Computed values

compound & space group & system & method & result \\
\hline
hexagonal Cu5Sc & P6/mmm & Zn_Cu (6-fold site), 1 in every 30 substituted & DFT (LDA) & density of states within about 0.4 eV of the Fermi level 0.586 states/eV per atom \\
orthorhombic ordered K0.5Na0.5C & Pnma & (010) slab, t_film = 5.4 Å & DFT-HSE06 & calculated smallest direct gap 4.106 eV \\